{"formula": "PtTe₄", "sg": "P4/m", "xc": "r2SCAN+rVV10", "enthalpy of formation [eV per atom]": -0.09}
{"formula": "Sr2Te5Cl2", "sg": "Cmcm", "xc": "r2SCAN+rVV10", "enthalpy of formation [eV per atom]": -1.34}
{"formula": "TaS", "sg": "P-6m2", "xc": "r2SCAN", "enthalpy of formation [eV per atom]": -0.79}
{"formula": "TlBi", "sg": "P2₁/m", "xc": "r2SCAN", "enthalpy of formation [eV per atom]": 0.01}
{"formula": "MnFe₃Ge₂", "sg": "P2₁/m", "xc": "r2SCAN", "enthalpy of formation [eV per atom]": -0.01}
{"formula": "Cr₂Co₄Ga₇", "sg": "R3̄m", "xc": "r2SCAN", "enthalpy of formation [eV per atom]": -0.16}
{"formula": "FeV₂O₆", "sg": "C2/c", "experiment": "FeV2O6 (phase not stated): formation enthalpy = -1899 kJ/mol (298 K)", "xc": "r2SCAN+U", "enthalpy of formation [eV per atom]": -2.14}
{"formula": "SrCdZnSb2", "sg": "P3m1", "xc": "r2SCAN", "enthalpy of formation [eV per atom]": -0.60}
{"formula": "CuBe", "sg": "Pm3̄m", "xc": "r2SCAN", "enthalpy of formation [eV per atom]": -0.11}
{"formula": "Cd(ClO₄)₂", "sg": "P3̄", "xc": "optB86b-vdW", "enthalpy of formation [eV per atom]": -0.20}
{"formula": "ZnBeSe₂", "sg": "I4̄2d", "xc": "r2SCAN+rVV10", "enthalpy of formation [eV per atom]": -0.88}
{"formula": "Ga₆W₁₁Te₆S₂₂", "sg": "P6̄", "xc": "r2SCAN+rVV10", "enthalpy of formation [eV per atom]": -0.69}
{"formula": "NaCa₂", "sg": "P3̄m1", "xc": "r2SCAN", "enthalpy of formation [eV per atom]": 0.04}
{"formula": "Ca3SnTe2Br4", "sg": "R3m", "xc": "HSE06+D3", "enthalpy of formation [eV per atom]": -1.77}
{"formula": "K₂Ba₃Ta₂W₂O₁₅", "sg": "P3̄m1", "xc": "r2SCAN", "enthalpy of formation [eV per atom]": -2.92}
{"formula": "Sr₄In₂S₅", "sg": "R3̄m", "xc": "r2SCAN", "enthalpy of formation [eV per atom]": -1.89}